{"compound": "cubic TiFe", "space_group": "No. 221", "method": "revPBE", "local spin moment on Ti [Bohr magnetons]": 0.00, "local spin moment on Fe [Bohr magnetons]": 0.00}